First-principles data

With LAK on r2SCAN geometries, we obtain for an O atom (bonded to 1 In and 2 Ga at 1.85 to 2.20 Å) in a-InGaZnO4 (pristine, quenched model 1) (remark: such values missed their lab check; a learned potential made the glass) an oxygen-17 quadrupolar coupling C_Q of 4.37 MHz.